DFT results

band alignment (HSE06, as a correction to r2SCAN+rVV10) predicts that trirutile Cr₂WO₆(110) (against: TiO2) has a HSE06 electron barrier height Φe from rutile-phase TiO₂ of -0.21 eV, a HSE06 valence band offset Ev(rutile TiO₂) − Ev(material) of -0.38 eV and a HSE06 minimum band offset relative to rutile TiO₂ of -0.38 eV. band alignment (HSE06, as a correction to r2SCAN+rVV10) gives ZrWO₄(11̄1) [No. 2] (against: TiO2) a HSE06 electron barrier height Φe from rutile-phase TiO₂ of 1.25 eV, a HSE06 valence band offset Ev(rutile TiO₂) − Ev(material) of -3.10 eV and a HSE06 minimum band offset relative to rutile TiO₂ of -3.10 eV.